Computed values

Compound & Space group & Method & Calculated direct gap Eg^dir [eV] \\
\hline
rhombohedral KScS2 & R-3m & HSE06 & 3.70 \\